Q: What does r2SCAN meta-GGA give for a Ga atom (bonded to 4 O; to 5 O without the defect; 3.88 Å from the defect) at interstitial H (charge +1; as a hydroxyl; nearest metals Zn at 2.3 Å, Ga at 2.4 Å, In at 2.5 Å, In at 2.8 Å and Zn at 3.0 Å) in amorphous InGaZnO4 (cooled at 3 K/ps) (remark: not checked against measurements; a learned potential made the glass; includes a lasting rearrangement of the glass; without the cell's charged background, about 0.2 eV higher per unit of positive charge; with the core hole its sign may differ)?
A: The initial-state Ga 1s binding energy relative to the average for gallium in the defect-free film is -0.10 eV and the initial-state chemical shift of the Ga 1s XPS binding energy from the same atom's defect-free value is -0.03 eV.